Calculated properties

TiPtS4 in P-3m1 | rev-vdW-DF2 | mean density of states in a window of roughly ±0.4 eV centred on E_F: 0.246 states/eV per atom
SnSSe, Sb_S in a sheet, substitution level 1/12 | HSE06 hybrid DFT (remark: doubtful) | electron affinity (EA): 5.5 eV
BaB2GeO6 in R-3, N_O, substitution level 1/24 | SevenNet-0 (machine-learned potential) | ΔE_sub: 4.6 eV
Hf2Zr2S3Se5 in P1, neutral Zr interstitial, 48-atom cell, from the pure elements | rVV10 | ΔE_f: -1.6 eV
Ag2Al6As3PTe4 in Fmm2 | DFT-LDA (remark: doubtful: it includes the strain energy of another functional's geometry) | enthalpy of formation: -0.4 eV per atom
WTe2, nanosheet | HSE06 hybrid DFT | ionization potential: 5.0 eV
NiSn in P6/mmm | r2SCAN meta-GGA | enthalpy of formation: -0.2 eV per atom [lab value: NiSn (phase not stated): formation enthalpy = -62.7 kJ/mol, or -0.325 eV/atom (298 K)]
LiCaGaN2 in P2_1/c | PET-OMat-S (machine-learned potential) | mean atomic volume: 12 Å³/atom
TaIr2, (010) film, about 12 Å thick, with Rh for the outermost Ir | r2SCAN meta-GGA | WF: 4.7 eV
(110) Rb3RhH6 surface in Fm-3m, film 12.2 angstroms in thickness | r2SCAN+rVV10 | ionization potential: 3.6 eV
YInAl2N4 in I-4 | sX-LDA | theoretical maximum gap around the Fermi energy: 2.585 eV | theoretical HOMO-LUMO gap: 2.585 eV
(10-10) SrPt2CuSi2 surface in P-3m1, film 14.4 angstroms in thickness | HSE06 hybrid DFT | theoretical bandgap: 0.0 eV
SnS in P21/m, P substituting for S, 1 in 16 | r2SCAN+rVV10 | a: 4.358 Å | lattice parameter b: 3.930 Å | unit-cell edge length c: 5.918 Å | mean dopant-site bond length (CN = 3): 2.636 Å | relative variation of the volume per atom: -0.569 %
ZrTiPt10 in C2/m | DFT (PBEsol) | enthalpy of formation: -0.7 eV per atom
Co2Ni, (001) film, about 10 Å thick ({100} on the underlying cubic axes), with Fe for the outermost Co | HSE06 hybrid DFT | magnetic moment: 1.8 μB/atom
PtNi3Al4 in I4/mmm, neutral Al_Pt, vs. pure elements, 32 atoms/cell | r2SCAN meta-GGA | ΔE_f: 2.4 eV